{"formula": "(001)-oriented anatase TiO2 after surface hydroxylation (4.7 × 10¹⁴ terminal OH groups/cm²)", "case": "adsorbed product of the step OH* + H2O2 → OOH* + H2O, θ = 0.78 nm⁻²", "xc": "r2SCAN on r2SCAN+rVV10 geometries", "remark": "the real surface's full reconstruction is left out; the product may have lower forms", "ΔE_vac relative to the adsorbate-free surface [eV]": -0.09}
{"formula": "hydroxylated α-Al2O3(0001), with 15.3 bridging OH per nm²", "case": "adsorbed product of the step O-H* + AlBr3 → O-AlBr2* + HBr, coverage 0.73 per nm²", "xc": "r2SCAN on r2SCAN+rVV10 geometries", "remark": "the product may have lower forms", "ΔE_vac relative to the adsorbate-free surface [eV]": 1.52}
{"formula": "α-cristobalite SiO2(101) with 4.9 Si-H groups per nm²", "case": "intact adsorbed AlCl3, θ = 0.61 nm⁻²", "xc": "r2SCAN on r2SCAN+rVV10 geometries", "ΔE_vac relative to the adsorbate-free surface [eV]": 0.75}
{"formula": "clean InP(110)", "case": "reacted N2O (split into N2 (with no bond to the surface) and O (on P)), θ = 0.68 nm⁻²", "xc": "r2SCAN on r2SCAN+rVV10 geometries", "remark": "other products may be lower", "ΔE_vac relative to the adsorbate-free surface [eV]": 0.13}